First-principles data

Si impurity at the Σ5 (210)[001] symmetric tilt grain boundary in face-centered cubic Al (one solute per 0.89 nm² of boundary area) was studied in r2SCAN meta-GGA (remark: this method missed its lab check), where its energy change on moving the solute from a substitutional site in bulk Al to the most stable segregation site equals -0.34 eV.